Simulation summary

1. wurtzite GaN (space group P63mc), Ag on Ga's site, charge 0, spin 1, about Cs symmetry, nucleus: Ga with 4 N at 1.94 to 1.95 Å, 1.94 Å from the atom with the most spin, mean of 2 alike, the higher in axial coupling's size of 2 such: PBEsol on HSE06 geometries (remark: the isotropic part lacks core polarization) isotropic hf interaction constant a of ⁶⁹Ga -20.8 MHz, axial hyperfine coupling constant b of ⁶⁹Ga (with A∥ = a + 2b) 1.26 MHz
2. monoclinic Ga2O3, Ti-Si pair (Ti_Ga–Si_Ga), charge +1, spin 1/2, on the Ga site with 4 O at a mean 1.84 Å and the Ga site with 6 O at a mean 2.00 Å, about Cs symmetry, nucleus: Ga with 4 O at 1.82 to 1.86 Å, 3.3 Å from the atom with the most spin, mean of 2 alike: DD-PBE0 on HSE06 geometries (remark: rough, as it's sensitive to the k-mesh; the isotropic part lacks core polarization) isotropic hf interaction constant a of ⁶⁹Ga 43.8 MHz, axial hyperfine coupling constant b of ⁶⁹Ga (with A∥ = a + 2b) 1.42 MHz